r2SCAN predicts that a (100)-oriented ZnNiP surface in P4/nmm, no. 129 (spin polarization neglected) has a work function of 4.80 eV.

r2SCAN gives a (116)-oriented Ru₂V₂Ti surface in I4/mmm, no. 139 a work function of 3.72 eV.

PBEsol predicts that the (001) surface of ScZr3C3Br2 in P2/m has a work function of 4.44 eV.

r2SCAN gives a (101̄3)-oriented Zr₆Hf₂N surface in P3̄m1, no. 164 a work function of 3.82 eV.

r2SCAN gives the (11-20) surface of Fe4Ni5Al10 in R-3m a work function of 4.76 eV.

r2SCAN+rVV10 gives a (100)-oriented Cu₂Sc₆O surface in P2₁/c, no. 14 a work function of 3.59 eV.

r2SCAN gives a (101̄3)-oriented hcp Zr surface a work function of 3.50 eV. As measured, Zr (α, P63/mmc) has a work function of 4.05 eV.

PBEsol gives a (111)-oriented β-WB surface a work function of 4.89 eV.

r2SCAN gives a (111)-oriented L12 AuAg₃ surface in Pm3̄m, no. 221 a work function of 4.53 eV.

r2SCAN predicts that a (211)-oriented C15 Be₂Ta surface has a work function of 4.21 eV.

r2SCAN+rVV10 gives a (001)-oriented GaNi₁₂Te₂₀Cl₃ surface in C2/m, no. 12 (spin polarization neglected) a work function of 6.19 eV.

r2SCAN predicts that the (111) surface of CoRuP2 in P21/m (no spin) has a work function of 4.85 eV.

r2SCAN gives a (201)-oriented InLa₂Ge₂ surface in P4/mbm, no. 127 a work function of 3.35 eV.

r2SCAN gives a (110)-oriented Sn₃AgTe₄ surface in Pm3̄m, no. 221 a work function of 4.57 eV.

r2SCAN predicts that a (110)-oriented PbPd₂Rh₂Mg₃ surface in P4/mmm, no. 123 has a work function of 4.22 eV.

r2SCAN predicts that a (100)-oriented InAuPd₂ surface in I4/mmm, no. 139 has a work function of 4.55 eV.

r2SCAN+rVV10 predicts that a (021)-oriented Au₂PdK₂ surface in Cmce, no. 64 has a work function of 2.18 eV.

r2SCAN predicts that the (10-10) surface of BeWN2 in P63mc has a work function of 4.14 eV.

PBEsol gives a (101)-oriented Ni₂LiSi₂ surface in I4/mmm, no. 139 (spin polarization neglected) a work function of 4.01 eV.

r2SCAN gives a (011̄2)-oriented Al₂YSi₂ surface in P3̄m1, no. 164 a work function of 4.27 eV.

r2SCAN gives a (101̄3)-oriented Ti₃Ge₂N₂ surface in P3̄m1, no. 164 a work function of 3.75 eV.

r2SCAN predicts that the (001) surface of SrIr3Ge3 in I4/mmm has a work function of 4.78 eV.

r2SCAN gives a (151)-oriented ScGe₂ surface in Cmcm, no. 63 a work function of 3.65 eV.

r2SCAN predicts that a (0001)-oriented Ga₂In₂Ti₇B₈ surface in P3̄m1, no. 164 has a work function of 4.18 eV.

r2SCAN gives the (011) surface of VMo2Si6 in Immm a work function of 5.02 eV.

r2SCAN predicts that a (111)-oriented Sn₃NiY surface in Cmmm, no. 65 (spin polarization neglected) has a work function of 4.01 eV.

r2SCAN predicts that a (101̄2)-oriented AlTi₄C₃ surface in P6₃/mmc, no. 194 has a work function of 3.50 eV.

PBEsol gives the (100) surface of FeB-type YPt in Pnma a work function of 2.57 eV.

r2SCAN predicts that a (011̄5)-oriented Co₃MnTa₂ surface in R3̄m, no. 166 has a work function of 4.57 eV.

r2SCAN gives a (213̄0)-oriented Rh₂ZrMg surface in P6₃/mmc, no. 194 a work function of 3.75 eV.

r2SCAN predicts that a (001)-oriented Ru₈Gd₂KSi₄As₄ surface in P4/mmm, no. 123 has a work function of 2.72 eV.

PBEsol gives a (001)-oriented Ga₂V₂Ti₄Ge₄C₃ surface in C2/c, no. 15 a work function of 4.86 eV.